Simulation summary

According to SevenNet-0 (machine-learned potential), SiO$_2$ (space group I4$_1$/amd, #141) has a relative energy vs. the P41212 polymorph of 265.2 meV per atom.
According to GGA-PBEsol, beta-SnF$_2$ (space group P2$_1$2$_1$2$_1$, #19) has a relative energy vs. the P41212 polymorph of 0.01 meV per atom.